Computed values

| Formula | Symmetry | Case | Method | Remark | Result |
|---|---|---|---|---|---|
| AlN(10-10) surface with each top-layer Al capped by one NH2 and each top-layer N by one H | - | band of the symmetric N-H stretch of weakly hydrogen-bonded NH2 bonded to Al and Mo (one mode per cell) at the reacting site after the step N-H* + MoO2Cl2 → N-MoO2Cl* + HCl, lateral cell size 0.9 nm² | GGA-PBEsol | the product may have lower forms | average interatomic distance in the bonds that stretch 1.033 angstrom |
| reaction Ru(chd)(CO)3* + O* → Ru(cyclo[CH2CHCHCHCHCH])(CO)3* + OH* on Ru(0001) | - | chd: 1,3-cyclohexadiene | optB88-vdW//rev-vdW-DF2 | this method puts whole depositions too far uphill | reaction energy at infinite separation of the adsorbed species 0.43 eV |
| distorted cubic TaN(100), bare, with adsorbed B2H6 | - | intact molecule, surface coverage 0.65 nm^-2 | r²SCAN+rVV10 | the thin slab distorts; the surface is metastable, as it has a lower form; at best metastable, as a reacted form is lower in r2SCAN+rVV10 | surface preparation energy (distortion to the adsorption geometry) 0.10 eV; E(adsorbate in adsorbed geometry) − E(relaxed free adsorbate) 0.06 eV; ΔE_int of the deformed adsorbate and slab -0.83 eV; nonlocal dispersion contribution to the adsorption energy -0.29 eV |
| gas-phase reaction WO2(OH)2 → WO2(OH) + OH | - | - | a collision-limit estimate on ωB97M-V//PBE0-D3(BJ) | not checked against measurements | log10(k∞,max/s⁻¹) at 200 °C -35.0; log10(k∞,max/s⁻¹) at 300 °C -25.7; log10(k∞,max/s⁻¹) at 400 °C -19.1 |
| gas-phase DEA pathway of Ru(CO)4(N2) with Ru(CO)3(N2)⁻ as the ionic fragment and CO as the neutral fragment | - | - | ωB97M-V//ωB97X-D3(BJ) | not checked against measurements | thermochemical threshold at 0 K -0.23 eV |
| boron-doped amorphous silica (4 B per 15 Si, Si30B8O72 supercell) | - | one Ar atom, lowest-energy solute site in one amorphous cell, centred 3.57 Å from the nearest atom of the solute-free host, minimum solute–host separation r(Ar–O) = 3.58 Å | rev-vdW-DF2 on r²SCAN+rVV10 geometries | not checked against measurements; the glass is a bond-switching model | insertion energy (from the gas phase, negative when bound) -0.29 eV |
| reaction ZrClI(g) + e⁻ → ZrCl⁻(g) + I(g) | - | - | B2GP-PLYP-D3(BJ)//ωB97X-D3(BJ) | not checked against measurements; spin-contaminated | thermochemical threshold at 0 K 3.01 eV |
| dissociation step Mo(NH)Br(ad) → MoBr(ad) + NH(ad) on β-Mo2N(001) with mixed Mo/N termination | - | - | harmonic transition-state theory on optB88-vdW//rev-vdW-DF2 | the same calculation in rev-vdW-DF2 missed its lab check on barriers; the surface itself rearranges; a much lower path may exist | log₁₀ of the forward rate constant k_f (s⁻¹) at 200 °C 0.2; log₁₀ of the forward rate constant k_f (s⁻¹) at 300 °C 2.4; log₁₀ of the forward rate constant k_f (s⁻¹) at 400 °C 3.9; base-10 logarithm of the per-site reverse rate constant in s⁻¹ at 300 °C and unit coverages 6.7 |
| amorphous 1:3:2 indium-gallium-zinc oxide | - | O atom (bonded to 1 In and 2 Ga at 1.84 to 2.24 Å), defect-free, melt-quenched sample 5 | r²SCAN with semicore states | such values missed their lab check; a learned potential made the glass | ¹⁷O quadrupole coupling C_Q (eQV_zz/h) 4.59 MHz |
| aqueous reaction SiF3-N(SiH3)2 + HF + CH3COOH (Si–N cleavage, silicon nitride cluster model) | - | 3 more waters included explicitly, 1 mol dm⁻³ etchant with its components already associated, proceeds associatively | ωB97M-V/SMD//B3LYP-D4 | this method missed its lab check | electronic energy of INT3 (adduct) relative to the separated reactants -112.2 kJ/mol; relative electronic energy of the H-transfer transition state TS4 (separated reactants as zero) -103.2 kJ/mol; electronic energy ΔE of the fourth reaction intermediate (adduct) referenced to infinitely separated reactants -102.8 kJ/mol; electronic energy ΔE of transition state 5 (Si–N scission) with respect to the free reactants -90.2 kJ/mol; ΔE_elec of the product complex vs. separated reactants -108.7 kJ/mol |
| 5-layer stack of WSe2 in AbA CaC AbA BcB CbC stacking | - | stacking order: bottom → top, anions: uppercase | rev-vdW-DF2 | not checked against measurements | valence-band maximum (VBM) vs. vacuum above the slab -5.125 eV; CBM vs. vacuum (top surface) -4.084 eV |
| gas-phase dissociative ionization e⁻ + HfBr(NMe2) → Hf(NMe2) + Br⁺ + 2 e⁻ | - | - | CCSD(T)//ωB97X-D3(BJ) | not checked against measurements; includes a large, rough spin-orbit shift; the spin-orbit correction may lower a closed shell slightly too much | thermochemical threshold at 0 K 16.25 eV |
| ZrB2 | P6/mmm | Ni_Zr defect | RPBE on r²SCAN geometries | not checked against measurements; may not be converged with the cell's size | E_sol(Ni), μ_Ni = E_bulk(Ni), μ_Zr = E_bulk(Zr) 4.33 eV |
| wurtzite GaN | P63mc | Rh_Ga defect, total magnetic moment 0 μB for q = +2 and 1 μB for q = +1 | HSE06 hybrid DFT | such energies were too low in their lab check | vertical emission energy for radiative electron capture at charge state +2 1.70 eV; vertical photoionisation energy for electron release from charge state +1 2.93 eV; photon energy of vertical emission on hole capture at charge +1, if radiative 0.28 eV; vertical photoionisation energy for hole release from charge state +2 1.51 eV |
| amorphous 3:1:2 indium-gallium-zinc oxide | - | Zn atom (bonded to 4 O; 3.19 Å from the defect) at an O vacancy (charge +2; the missing O was bonded to 1 In and 2 Zn; nearest metals Zn at 2.2 Å, In at 2.6 Å, Zn at 2.9 Å, Zn at 3.2 Å and In at 3.2 Å) | LAK on r²SCAN geometries | such values missed their lab check; a learned potential made the glass | ⁶⁷Zn quadrupole coupling constant (C_Q) 29.6 MHz |
| heavily beryllium-doped InP (F-43m, 1.2×10²¹ dopant atoms/cm³ on 6.25% of the indium sites) | - | ordered neutral dopants, r2SCAN+rVV10 lattice parameters of the pristine host, spin-orbit coupling neglected | HSE06 on r²SCAN geometries | not checked against measurements | change in VBM energy due to doping, with the host atom cores as reference 0.101 eV; unfolded weight at the valence band edge E_v 96 %; VBM weight on Be 0.8 %; energy shift of the bottom of the conduction band on doping, with the cores of the host atoms lined up 0.087 eV; spectral weight P_Km(k) of the conduction band edge state 99 %; atom-projected weight of Be at the conduction band edge E_C 1.5 % |